First-principles data

Compound	Space group	System	Theory	Remark	Result
AlCuRu₂	P4/mmm, no. 123	-	r²SCAN	-	density of states N(E) averaged over approximately EF ± 0.2 eV 0.773 states/eV per atom; average electron speed at the Fermi level 3.983 10⁵ m/s; G_Hill 112.2 GPa; aggregate Young's modulus Y (VRH) 290.0 GPa; elastic stiffness coefficient c11 431.6 GPa; elastic stiffness coefficient c12 74.96 GPa
Ca₂O₄W	I4/mmm, no. 139	-	HSE06	doubtful: it includes the strain energy of another functional's geometry	E_f -2.4 eV atom⁻¹
CuInO₆Si₂	R3, no. 146	+1% biaxial strain parallel to (0001)	evGW0@r2SCAN	-	computed VBM–CBM gap 2.5 eV
Au₅MgSn	P4/mmm, no. 123	-	HSEsol	without LO-TO splitting	highest Γ-point phonon frequency 229 cm-1
Mg₂O₄Sn	C2/m, no. 12	-	PET-OMat-S (machine-learned potential)	-	cell volume per atom 12 Å3/atom
RbNa2Bi	Pmmn	-	PET-MAD-S 1.6 (machine-learned potential)	doubtful: it relaxed to a cell whose proportions differ from the given one's by over 8%	bulk modulus B 11 GPa
CuSb₃Ti₂	P4̄m2, no. 115	-	HSE06	-	bulk modulus B 104 GPa
InGa5P6	Pmm2	+1.5% shear strain between [100] and [010]	HSE06@PBE	-	computed direct gap Eg,dir 2.189 eV
CdTiO3	Pnma	-	B3PW91	-	median optical transition energy 7.259 eV
C10H6Tl2F4N4	C2/m	at 4 GPa	LDA	-	electron band mass 1.26 m₀
Cu3Al5	C2/m	-	optPBE-vdW	-	density of states N(E) averaged over approximately EF ± 0.2 eV 0.324 states/eV per atom
Al₂AsB₂Sb₃	Fmm2, no. 42	-	BLYP	-	density of states N(E) averaged over approximately EF ± 0.2 eV 0.014 states/eV per atom